First-principles data

We ran PBEsol on a slab cut parallel to the (11-20) plane of Zn4RhIrSi2 (thickness ≈ 8 Å) and found that its workfunction is 4.88 eV.
We ran PBEsol on the (001) W4Ta3 surface [No. 139] (slab thickness = 11.3 Å) and found that its workfunction is 4.19 eV.